Compound; Symmetry; Theory; Volume per atom [Å³ per atom]
triclinic Pu3NiRb2O12; P-1, #2; r2SCAN+U; 16.9